First-principles data

[HSE06] (10-10) Cl6LiRb2Ti surface in P-3m1, trigonal, 6.0 Å thin film: mean distance to the nearest neighbour = 2.608 Å, distance between the film's outermost nuclei = 3.853 Å